Computed values

GGA-PBEsol predicts that Cd incorporated on the Na sublattice (CdNa) in tetragonal NaSn₅ (P-42₁m, tetragonal) (1 of 4 replaced) has a density of states within about 0.4 eV of the Fermi level of 0.292 states/eV per atom.